Calculated properties

crystal  theory  density [g/cm³]  experiment
zeolite SSZ-24 (SiO₂)  r²SCAN  1.70  SiO2 (α): density 2.6 g/cm³
tetragonal double perovskite Sr₂CdWO₆  r²SCAN  6.91  -